Computed values

We ran r²SCANh on HgCu2SiS4 (space group Pmn2_1, #31) (remark: without LO-TO splitting) and found that its maximum zone-center phonon frequency (no LO-TO splitting) is 530 cm-1.